formula & symmetry & system & method & remark & result \\
\hline
ordered Hg0.5Zn0.5S0.5Se0.5 (11-20) & R3m & 12.2 Å film & PBEsol & - & mean distance to the nearest neighbour 2.371 Å; distance between the film's outermost nuclei 10.71 Å; shortest distance between two atoms 2.256 Å \\
HfWO4 & Cmmm & substitutional Cr on the W site, 1 in 4 & PBE & - & lattice constant a 6.764 Å; lattice constant b 6.875 Å; lattice constant c 3.110 Å; mean distance from the doped site to its 6 nearest neighbours 2.057 Å; change in volume per atom -1.018 % \\
Sb4S3Te3 & - & neutral Sb vacancy (next to 5 S and 1 Te) in a sheet, 20-atom cell, from the pure elements & RPBE & doubtful: it includes the strain energy of another functional's geometry & defect formation energy 1.04 eV \\
ordered W0.25Mo0.75S1.5Se0.5 & P3m1 & neutral missing Mo atom (site 3 of 3), 36-atom cell, from the pure elements & r2SCAN & doubtful: it includes the strain energy of another functional's geometry & defect formation energy 5.87 eV \\
Ni2Si & Pnma & (100) surface, 10.0 Å film & r2SCAN & - & density of states within about 0.2 eV of the Fermi level 0.459 states/eV per atom \\
InAs (001) & Pa-3 & 7.4 Å film & r2SCAN & doubtful: the cells may differ in a second way, such as a distortion that only some of them made, so their differences needn't come from the stated change & mean distance to the nearest neighbour 2.618 Å; distance between the film's outermost nuclei 6.783 Å; shortest distance between two atoms 2.605 Å \\
ZnBi & Pbca & (001) surface, 12.3 Å film & LDA & - & mean distance to the nearest neighbour 2.613 Å; distance between the film's outermost nuclei 10.24 Å; shortest distance between two atoms 2.492 Å \\
Mo4S5Te3 & P3m1 & V substituting for Mo (site 4 of 4), 1 in 16 & r²SCAN+D3(BJ) & - & substitution energy -0.03 eV \\
ordered Ge1.5Sn1.5N4 & R-3m & - & r2SCAN & - & highest zone-centre vibration of the computed cell 817.9 cm⁻¹ \\
ordered Al0.25In0.5Ga0.25N & P-42m & - & PBEsol & - & bulk modulus 162 GPa \\
NiCoHfSi2 & C2/m & substitutional Al on the Si site (next to 3 Co, 1 Ni and 1 Si), 1 in 12 & optB86b-vdW & doubtful: it includes the strain energy of another functional's geometry & substitution energy 1.02 eV \\
BiY2O2 (100) & I4/mmm & 5.8 Å film & LDA & - & work function 3.36 eV \\
ZrGeO4 & Pmn21 & Bi substituting for Zr, 1 in 4 & SCAN & - & computed widest gap near the Fermi level 1.406 eV; computed gap between filled and empty levels 0.000 eV \\
AlMg2N2I & I-4m2 & substitutional Ga on the Mg site (4-fold site), 1 in 10 & SCAN & doubtful: it includes the strain energy of another functional's geometry & substitution energy 2.84 eV \\
ordered Ga0.5Al0.5P0.5Sb0.5 (11-20) & P3m1 & 6.1 Å film & HSE06+D3(BJ) & - & computed smallest direct gap 1.427 eV \\
InGa2N3 & Imm2 & (010) surface, 5.0 Å film & PBE & - & mean distance to the nearest neighbour 1.937 Å; distance between the film's outermost nuclei 3.630 Å; shortest distance between two atoms 1.880 Å \\